DFT results

Calculations on Ca₂ScOsO₆ (P2₁/c, monoclinic) with DFT-r2SCAN yield a magnetic moment of 0.00 μB per atom.